Compound  Space group  System  Functional  Result
SrCdGeSe4  Ama2  -  GLLB-SC  mh* (harmonic average over directions) 0.756 mₑ
Al2PAs  Pmn21  -1.2% uniaxial strain along [010]  PBEsol  mh* (harmonic average over directions) 0.375 mₑ; energy difference ΔE with respect to the unstrained lattice 1.131 meV/atom; uniaxial tensile stress (negative in compression) -1.356 GPa
Sn2Pb2SSe3  P3m1  -  MACE-MPA-0 (machine-learned potential)  mean atomic volume 35 Å^3/atom
Sb2Al2NAs3  P-4m2  -  LAK  mean atomic volume 25 Å^3/atom